Simulation summary

amorphous In-Zn-O with In:Zn = 1:1, In atom (bonded to 5 O and 1 H; to 6 O without the defect; 2.12 Å from the defect) at an O vacancy holding one H (charge +1; as H on metal; the missing O was bonded to 2 In and 1 Zn; nearest metals Zn at 1.9 Å, In at 1.9 Å, In at 2.1 Å, Zn at 3.4 Å and Zn at 3.5 Å) | DFT-r2SCAN (remark: such values missed their lab check, which had only other elements; a learned potential made the glass) | quadrupole coupling C_Q of ¹¹⁵In: 259 MHz | field-gradient asymmetry η: 0.66